Simulation summary

Calculations on Lu2BaO4 (#62) with the study of doping limits (r2SCAN, against HSE06's band edges) yield an n-type Fermi-level pinning position below the conduction band edge of 0.18 eV and a p-type pinning energy relative to the VBM of 0.53 eV.